DFT results

At the HSE06 level, YNi3Al2 [Cmmm] shows a theoretical band gap of 0.00 eV.